Computed values

## Sr$_{2}$Pd$_{2}$Bi$_{3}$ (C2/m, #12), (1 0 0)-oriented surface, thickness t = 5.3 Å
HSE06 hybrid DFT results
calculated band gap: 0.00 eV

## VW$_{4}$Si$_{3}$ (I4/mcm, #140), (1 0 1)-oriented surface, thickness t = 6.4 Å
r2SCAN meta-GGA results
calculated band gap: 0.00 eV